Simulation summary

harmonic transition-state theory on optB88-vdW//rev-vdW-DF2 predicts that the reaction Ti(N(CH3)2)3(Cp)* → Ti(N(CH3)2)2(Cp)* + N(CH3)2* on N/Ti-terminated TiN(100) (remark: the same calculation in rev-vdW-DF2 missed its lab check on barriers) has a log10 of the forward rate constant in s⁻¹ (200 °C) of -0.3, a log10 of the forward rate constant in s⁻¹ (300 °C) of 2.0 and a log10 of the forward rate constant in s⁻¹ (400 °C) of 3.6.